Simulation summary

Formula, Symmetry, Functional, Enthalpy of formation [eV atom⁻¹]
ZrHf₃O₂Te₂, "P3m1, #156", MS-B86bl, -1.23